DFT results

CdHgIn8Sb8Se2 [Cm] by GGA-PBEsol => energy of mixing ΔE_mix (reference states: CdIn4Sb4Se and HgIn4Sb4Se, both in space group R3m) -0.666 meV/atom